Crystal, Case, Method, Remark, (0/-1) charge transition level above the VBM of In₀.₅Ga₀.₅As [eV]
O_As near the interface of Al₂O₃ on In₀.₅Ga₀.₅As(001) with As termination, "at a depth of 4.4 Å in In₀.₅Ga₀.₅As, measured from interface 1 between its upper As-terminated (001) face and Al₂O₃", hybrid DFT (HSE06), one site in one model; a metastable level; includes a wider rearrangement of the stack; this method missed its lab check, 0.22